We ran DFT-r2SCAN on stillwellite-type BaBPO5 and found that its mean Bader basin volume (Ba) is 23.4 Å³, its mean Bader basin volume (B) is 1.2 Å³, its mean Bader basin volume (P) is 2.8 Å³ and its mean Bader basin volume (O) is 15.1 Å³. When ZrCu2Ga3 [Cmmm] is calculated with DFT-r2SCAN, the mean Bader basin volume (Zr) is 14.5 Å³, the mean Bader basin volume (Cu) is 13.9 Å³ and the mean Bader basin volume (Ga) is 16.3 Å³. We ran r2SCAN+rVV10 on monoclinic CsNaPbS2 [C2/m] and found that its mean Bader basin volume (Cs) is 41.5 Å³, its mean Bader basin volume (Na) is 9.1 Å³, its mean Bader basin volume (Pb) is 32.7 Å³ and its mean Bader basin volume (S) is 38.9 Å³. We ran DFT-r2SCAN on tetragonal SrAu2Si2 [I4/mmm] and found that its mean Bader basin volume (Sr) is 17.6 Å³, its mean Bader basin volume (Au) is 23.4 Å³ and its mean Bader basin volume (Si) is 17.4 Å³. When NiHf4S8 [C2/m] is calculated with DFT-r2SCAN, the mean Bader basin volume (Ni) is 11.2 Å³, the mean Bader basin volume (Hf) is 12.2 Å³ and the mean Bader basin volume (S) is 24.9 Å³. We ran DFT-r2SCAN on La8Sn2Si [C2/m] and found that its mean Bader basin volume (La) is 29.8 Å³, its mean Bader basin volume (Sn) is 41.0 Å³ and its mean Bader basin volume (Si) is 33.5 Å³. When double perovskite La2MgIrO6 is calculated with DFT-r2SCAN, the mean Bader basin volume (La) is 17.5 Å³, the mean Bader basin volume (Mg) is 4.4 Å³, the mean Bader basin volume (Ir) is 11.8 Å³ and the mean Bader basin volume (O) is 12.2 Å³. We ran DFT-r2SCAN on SrFe2In9 [P6/mmm] and found that its mean Bader basin volume (Sr) is 23.8 Å³, its mean Bader basin volume (Fe) is 15.3 Å³ and its mean Bader basin volume (In) is 25.9 Å³. We ran DFT-r2SCAN on monoclinic Sc6As3Se2S [C2/m] and found that its mean Bader basin volume (Sc) is 11.2 Å³, its mean Bader basin volume (As) is 29.4 Å³, its mean Bader basin volume (Se) is 29.2 Å³ and its mean Bader basin volume (S) is 26.9 Å³. When VNi6Ir2 [C2/m] is calculated with DFT-r2SCAN, the mean Bader basin volume (V) is 8.6 Å³, the mean Bader basin volume (Ni) is 10.6 Å³ and the mean Bader basin volume (Ir) is 16.4 Å³. We ran DFT-r2SCAN on monoclinic U3Np2PuN6 [C2/m] and found that its mean Bader basin volume (U) is 17.5 Å³, its mean Bader basin volume (Np) is 18.3 Å³, its mean Bader basin volume (Pu) is 18.4 Å³ and its mean Bader basin volume (N) is 11.9 Å³. When cubic NbIrCuGa [F-43m] is calculated with DFT-r2SCAN, the mean Bader basin volume (Nb) is 12.8 Å³, the mean Bader basin volume (Ir) is 20.9 Å³, the mean Bader basin volume (Cu) is 12.1 Å³ and the mean Bader basin volume (Ga) is 12.6 Å³. We ran DFT-r2SCAN on SrAg2GaAl [Imm2] and found that its mean Bader basin volume (Sr) is 19.8 Å³, its mean Bader basin volume (Ag) is 25.0 Å³, its mean Bader basin volume (Ga) is 24.6 Å³ and its mean Bader basin volume (Al) is 16.2 Å³. When orthorhombic Ba5Pd6 [Cmmm] is calculated with DFT-r2SCAN, the mean Bader basin volume (Ba) is 28.8 Å³ and the mean Bader basin volume (Pd) is 29.7 Å³. We ran DFT-r2SCAN on CaP3 [P-1] and found that its mean Bader basin volume (Ca) is 13.9 Å³ and its mean Bader basin volume (P) is 22.4 Å³. We ran DFT-r2SCAN on BaC4O4 [I4/mcm] and found that its mean Bader basin volume (Ba) is 24.5 Å³, its mean Bader basin volume (C) is 7.4 Å³ and its mean Bader basin volume (O) is 17.1 Å³. When monoclinic Tl3Ba2PaS6 [C2/m] is calculated with r2SCAN+rVV10, the mean Bader basin volume (Tl) is 32.7 Å³, the mean Bader basin volume (Ba) is 27.3 Å³, the mean Bader basin volume (Pa) is 18.9 Å³ and the mean Bader basin volume (S) is 31.4 Å³. When monoclinic Mn4P3 [C2/m] is calculated with DFT-r2SCAN, the mean Bader basin volume (Mn) is 10.5 Å³ and the mean Bader basin volume (P) is 17.7 Å³. We ran DFT-r2SCAN on hexagonal MgPd3Au2 [P-62m] and found that its mean Bader basin volume (Mg) is 5.5 Å³, its mean Bader basin volume (Pd) is 17.1 Å³ and its mean Bader basin volume (Au) is 19.6 Å³. When monoclinic Fr2PuSe3 [C2/m] is calculated with r2SCAN+rVV10, the mean Bader basin volume (Fr) is 43.3 Å³, the mean Bader basin volume (Pu) is 21.2 Å³ and the mean Bader basin volume (Se) is 38.8 Å³. We ran r2SCAN+rVV10 on monoclinic Tl8Se3Br2 [C2/m] and found that its mean Bader basin volume (Tl) is 33.8 Å³, its mean Bader basin volume (Se) is 31.8 Å³ and its mean Bader basin volume (Br) is 34.7 Å³. We ran r2SCAN+rVV10 on C28H32B2N8O2S4U [P-1] and found that its mean Bader basin volume (N) is 11.5 Å³, its mean Bader basin volume (H) is 6.6 Å³, its mean Bader basin volume (U) is 16.8 Å³, its mean Bader basin volume (B) is 2.1 Å³, its mean Bader basin volume (C) is 10.7 Å³ and its mean Bader basin volume (O) is 18.1 Å³. When orthorhombic La3Ru2Ga7 [Cmmm] is calculated with DFT-r2SCAN, the mean Bader basin volume (La) is 24.5 Å³, the mean Bader basin volume (Ru) is 20.8 Å³ and the mean Bader basin volume (Ga) is 20.8 Å³. We ran DFT-r2SCAN on h-ZrRuP and found that its mean Bader basin volume (Zr) is 12.8 Å³, its mean Bader basin volume (Ru) is 16.5 Å³ and its mean Bader basin volume (P) is 16.4 Å³. We ran DFT-r2SCAN on trigonal Li2TcF6 [P-31m] and found that its mean Bader basin volume (Li) is 2.9 Å³, its mean Bader basin volume (Tc) is 10.3 Å³ and its mean Bader basin volume (F) is 12.9 Å³. We ran DFT-r2SCAN on rhombohedral Ca3NiPd8 [R-3m] and found that its mean Bader basin volume (Ca) is 13.3 Å³, its mean Bader basin volume (Ni) is 14.8 Å³ and its mean Bader basin volume (Pd) is 19.9 Å³. When monoclinic KGa2VO6 [C2/c] is calculated with DFT-r2SCAN, the mean Bader basin volume (K) is 19.3 Å³, the mean Bader basin volume (Ga) is 8.2 Å³, the mean Bader basin volume (V) is 7.7 Å³ and the mean Bader basin volume (O) is 16.5 Å³. We ran r2SCAN+rVV10 on monoclinic C15H15Cl5Cu5N3S3 [Cm] and found that its mean Bader basin volume (N) is 13.6 Å³, its mean Bader basin volume (H) is 4.9 Å³, its mean Bader basin volume (Cu) is 14.5 Å³, its mean Bader basin volume (C) is 10.0 Å³, its mean Bader basin volume (S) is 20.0 Å³ and its mean Bader basin volume (Cl) is 30.9 Å³. When orthorhombic Ca3AlP3 [Pnma] is calculated with DFT-r2SCAN, the mean Bader basin volume (Ca) is 14.1 Å³, the mean Bader basin volume (Al) is 6.8 Å³ and the mean Bader basin volume (P) is 36.8 Å³. We ran DFT-r2SCAN on Zr3Cr8Al [P1] and found that its mean Bader basin volume (Zr) is 16.0 Å³, its mean Bader basin volume (Cr) is 16.4 Å³ and its mean Bader basin volume (Al) is 17.4 Å³. When trigonal Mg3RuZn8 [P3m1] is calculated with DFT-r2SCAN, the mean Bader basin volume (Mg) is 6.2 Å³, the mean Bader basin volume (Ru) is 22.5 Å³ and the mean Bader basin volume (Zn) is 17.3 Å³. We ran r2SCAN+rVV10 on La6CSe5 [C2/m] and found that its mean Bader basin volume (La) is 23.1 Å³, its mean Bader basin volume (C) is 22.7 Å³ and its mean Bader basin volume (Se) is 32.6 Å³.